Calculated properties

Within r2SCAN+rVV10, I41/amd Mo2N(101) on R-3m YOF(0001) is found to have a minimum atom–atom distance between film and substrate of 2.18 Å and an interface dipole potential step ΔV of 1.23 eV.

the interface between Ir(111) and B-terminated VB2(0001) (aluminium diboride type) was studied in r2SCAN+rVV10, where its W_sep equals 4.33 J/m2, its work of adhesion (limited to the metal's work of cohesion) equals 4.33 J/m2, its Young's contact angle equals 61 ° and its interfacial distance equals 1.87 Å.

Within r2SCAN with HSE06 band edges, crystalline RhW on top of a-ZrO2, with 4.5 O/nm² at the interface (remark: a learned potential made the glass; doubtful) is found to have a hole barrier height of 3.351 eV.

the PdCoO2(01-12) (R-3m)/MoTe2(001) (P21/m) interface was studied in r2SCAN+rVV10, where its W_sep equals 0.71 J/m2, its minimum atom–atom distance between film and substrate equals 2.65 Å and its contact potential equals 0.21 eV.

the interface between RuAl(110) and PtCoO2(01−12) (delafossite type) was studied in r2SCAN+rVV10 (remark: this method failed its lab check), where its W_sep equals 2.92 J/m2, its work of adhesion (limited to the metal's work of cohesion) equals 2.92 J/m2 and its Young's contact angle equals 85 °.

the In0.125Al0.875As0.875Sb0.125–Ga0.8125Al0.1875As heterointerface, (001) orientation, at the in-plane lattice constant of GaAs was studied in HSE06 + spin-orbit coupling, where its conduction band lineup (Ga0.8125Al0.1875As measured from In0.125Al0.875As0.875Sb0.125) equals 0.030 eV, its valence band lineup (In0.125Al0.875As0.875Sb0.125 measured from Ga0.8125Al0.1875As) equals -0.079 eV, its calculated band gap Eg of In0.125Al0.875As0.875Sb0.125 equals 1.583 eV and its calculated band gap Eg of Ga0.8125Al0.1875As equals 1.534 eV.

Within r2SCAN, crystalline HfZrN2 on top of a-ZrO2, with 2 O/nm² at the interface (remark: a learned potential made the glass; this method failed its lab check) is found to have a metal gate effective work function of 3.541 eV.

Within r2SCAN with HSE06 band edges, Y3Si5 deposited on GaP(110) (remark: this method failed a lab check: a barrier's change between two contacts on one III–V crystal; this method failed a lab check: a barrier's change between two nitrides or other such compounds on Si or Ge) is found to have an electron barrier height of 1.20 eV and a hole barrier height of 1.04 eV.

P63/mmc Mo2GaC(0001) on Im-3m Nb(111) was studied in r2SCAN+rVV10, where its W_sep equals 4.55 J/m2, its minimum atom–atom distance between film and substrate equals 2.64 Å and its contact potential equals 0.81 eV.

the Cr3C2(101) (Pnma)/GeO2(110) (P42/mnm) interface was studied in r2SCAN+rVV10 (remark: this method failed a lab check: work of separation), where its W_sep equals 2.18 J/m2.

Within HSE06 + spin-orbit coupling, the In0.25Al0.75As0.3125Sb0.6875–Ga0.125Al0.875Sb heterointerface, (001) orientation, at the in-plane lattice constant of InAs is found to have a conduction band lineup (Ga0.125Al0.875Sb measured from In0.25Al0.75As0.3125Sb0.6875) of 0.029 eV, a valence band lineup (In0.25Al0.75As0.3125Sb0.6875 measured from Ga0.125Al0.875Sb) of -0.106 eV, a calculated band gap Eg of In0.25Al0.75As0.3125Sb0.6875 of 1.435 eV and a calculated band gap Eg of Ga0.125Al0.875Sb of 1.358 eV.

amorphous SiO2/largely crystalline HfO2 with a mixed oxide layer of 75% Yb and 25% Ta was studied in r2SCAN with HSE06's opening (remark: a learned potential made the glass; 4f levels left out), where its calculated bandgap (slab calculation) equals 4.856 eV.